- ZrSiO4 (space group I41/amd), Li on Zr's site: r2SCAN shortest Li–O bond length, q = 0 1.80 Å, Li off-site displacement, q = 0 0.42 Å, shortest Li–O bond length, q = -1 1.96 Å, Li off-site displacement, q = -1 0.38 Å, shortest Li–O bond length, q = -2 1.97 Å, Li off-site displacement, q = -2 0.22 Å